DFT results

Q: What does HISS give for an O vacancy near the monoclinic-HfO₂(001)/amorphous-SiO₂ interface (0.6 Å into the a-SiO₂ from interface 1) (remark: one site in one model; the same calculation in HSE06 missed its lab check)?
A: The trap level Et(+2/0) above EV of monoclinic HfO₂ is 4.78 eV and the trap level Et(0/-1) above EV of monoclinic HfO₂ is 6.17 eV.